DFT results

With r2SCAN, we obtain for an O atom (bonded to 2 In and 2 Zn; 3.91 Å from the defect) at an O vacancy with one H 2.2 Å away (charge -1; as H on metal; the missing O was bonded to 2 In and 2 Ga; the metals nearest to the vacant site are In at 1.5 Å, Zn at 1.7 Å, In at 2.3 Å, Ga at 2.8 Å and Ga at 3.7 Å) in amorphous phase of In-Ga-Zn-O with 4:2:3 cation stoichiometry (remark: not checked against measurements; a learned potential made the glass; metals trap two of the electrons, and in HSE06 such forms are almost never as stable as charge +1; without the cell's charged background, about 0.2 eV higher per unit of positive charge; with the core hole its sign may differ) an initial-state O 1s binding-energy shift (relative to its element's mean in the defect-free film) of -0.63 eV and an initial-state O 1s binding-energy shift (relative to the same atom without the defect) of 0.05 eV.